DFT results

Q: What does r2SCAN meta-GGA give for CaYCdAg in F-43m, #216?
A: The ΔEf is -0.33 eV atom⁻¹.

Task: estimate the DFT (PBEsol) result for Ba2AuCu in Fm-3m.
Answer: ΔEf -0.27 eV atom⁻¹

Q: What does HSE06 hybrid DFT give for Na2HgSiS4 in I-42m, #121?
A: The ΔEf is -0.87 eV atom⁻¹.

Q: What does DFT (PBEsol) give for ordered In0.5Ga0.5As in Pmm2, #25?
A: The ΔEf is 0.04 eV atom⁻¹.

Q: What does OFR2 give for RuWO5 in I4mm, #107?
A: The ΔEf is -1.37 eV atom⁻¹.

Q: What does BEEF-vdW give for InCu in P6_3/mmc, #194?
A: The ΔEf is 0.06 eV atom⁻¹.

Task: estimate the PET-MAD-S 1.6 (machine-learned potential) result for RaMgPH in P3m1, #156.
Answer: ΔEf -0.82 eV atom⁻¹

Q: What does r2SCAN meta-GGA give for HfZrTiS6 in Cm, #8 (remark: doubtful: it includes the strain energy of another functional's geometry)?
A: The ΔEf is -1.71 eV atom⁻¹.

Task: estimate the SOGGA result for ordered Ge0.25Si0.75 in Cmme, #67.
Answer: ΔEf 0.11 eV atom⁻¹

Q: What does PBEsol+D3(BJ) give for Rb4HCl3 in Cmmm, #65 (remark: doubtful: it includes the strain energy of another functional's geometry)?
A: The ΔEf is -1.63 eV atom⁻¹.

Q: What does r2SCAN meta-GGA give for AlGa2PBi2 in I-4m2, #119?
A: The ΔEf is -0.08 eV atom⁻¹.

Q: What does PET-OMAD-S (machine-learned potential) give for TiSiP2 in Pm, #6?
A: The ΔEf is -0.68 eV atom⁻¹.

Task: estimate the DFT (PBEsol) result for SrScCuTe3 in Cmcm.
Answer: ΔEf -1.12 eV atom⁻¹

Task: estimate the DFT-LDA result for W3VCN in Imm2, #44 (remark: doubtful: it includes the strain energy of another functional's geometry).
Answer: ΔEf -0.38 eV atom⁻¹

Task: estimate the r2SCAN-L result for ScAg2Al3 in P6/mmm, #191.
Answer: ΔEf -0.18 eV atom⁻¹

Task: estimate the DFT-LDA result for SnPt2S2Te4 in C2/m, #12 (remark: doubtful: it includes the strain energy of another functional's geometry).
Answer: ΔEf -0.40 eV atom⁻¹